Calculated properties

alpha-lead dioxide in Pbcn, orthorhombic, shear strain of +2.4% between the [001] and [100] directions | r²SCAN | lowest ω_opt(Γ) (< 0 if imaginary): 82.27 1/cm
Cs2InSb in Amm2 | PET-MAD-S 1.6 (machine-learned potential) | lowest ω_opt(Γ) (< 0 if imaginary): 40.17 1/cm
Hf₂Pt₂AlSb in I4̄2d, tetragonal | r²SCAN | lowest ω_opt(Γ) (< 0 if imaginary): 94.90 1/cm | κl,avg (300 K): 14.28 W/m-K | κL (⊥ c, 300 K): 14.67 W/m-K | lattice contribution to the c-axis thermal conductivity at 300 K: 13.50 W/m-K | orientation-averaged phonon thermal conductivity at 300 K for isotopically pure material: 14.41 W/m-K
Ta₃Ga in Pmmn, orthorhombic | PET-OMAD-S (machine-learned potential) | lowest ω_opt(Γ) (< 0 if imaginary): -35.23 1/cm